r2SCAN+rVV10 run on clean Ru(0001), H2O adsorbed on a full inhibitor layer of bis(dimethylamino)dimethylsilane (bound by SiMe2(NMe2)2 → SiC6H17N2* + ½ H2; 1.9 per nm²), 1.57 nm² supercell (remark: this method missed its lab check on layers' densities and losses; the reference surface relaxed to a lower form) finished: molecular E_ads, negative for exothermic adsorption = -0.46 eV
HSE06 at r2SCAN's lattice run on monoclinic hafnium oxide, (C_O + Hᵢ) complex, charge +1, at a 3-fold site of O, C1 symmetry, local vibrational mode: the highest of 3, mainly a stretch of C-H finished: vibrational frequency in the harmonic approximation = 3152 cm-1
r2SCAN-D4/SMD//B3LYP-D4 run on cleavage of the Si–N bond by H₃PO₄ in water for the Si(OH)₃-NHCH₃ cluster model of SiCN, 3 added explicit waters, c(etchant) = 1 mol/L, along the associative path (remark: this method missed its lab check) finished: free energy of the pre-reaction complex with respect to the isolated reactants at 25 °C = -31.5 kJ/mol, Gibbs free energy change at 25 °C from the separated reactants to transition state 1 (Si-O bond-forming step) = -16.1 kJ/mol, relative Gibbs energy of the intermediate adduct (25 °C, separated reactants taken as zero) = -45.2 kJ/mol, ΔG_TS2 (Si-N breaking + H transfer, T = 25 °C, relative to the free reactants) = -17.2 kJ/mol, ΔGPC relative to isolated reactants (T = 25 °C) = -90.6 kJ/mol
ωB97M-V//ωB97X-D3(BJ) run on gas-phase dissociation GeHMe⁺ → GeMe⁺ + H (remark: not checked against measurements) finished: dissociation energy at 0 K = 1.43 eV
HSE06 on r2SCAN+rVV10 geometries run on Mg-Ti co-doped wurtzite GaN with 4.17% Mg and 4.17% Ti on the cation sites, zero external stress, single Ga₄₄Mg₂Ti₂N₄₈ SQS cell, lowest-lying free (unconstrained) switching path found, 48-f.u. cell (remark: not checked against measurements) finished: polarization reversal barrier = 103.4 meV per formula unit
ωB97M-V/SMD//B3LYP-D4 run on Si-Si bond cleavage in Si(OH)₃-SiH₃ (a cluster model of silicon) by OH⁻ in aqueous solution, 1 further explicit water, etchant at 1 mol/L, associative path (remark: this method missed its lab check; with so few waters the separated reactants lie too high, so the etchant seems too reactive) finished: electronic energy of the product complex relative to the isolated reactants = -183.7 kJ/mol
B3LYP-D4/C-PCM run on oxidation by aqueous HO₂⁻ of the Ge–Ge bond in germanium modeled as a Ge(GeH₃)F₂–GeH₃ cluster, reactants plus 3 explicit H2O, etchant conc. 1 M, multistep oxidative route (remark: this method missed its lab check; ωB97M-V's barriers for Ge and SiGe are far above those from measured etch rates) finished: ΔG at 25 °C from the lower to the upper of the two points defining the ωB97M-V barrier = 66.7 kJ/mol
r2SCAN run on Σ17 (334)[1-10] symmetric tilt grain boundary in rock-salt TiN (remark: not checked against measurements) finished: γGB = 2.291 J/m², area-normalized excess volume = 0.32 Å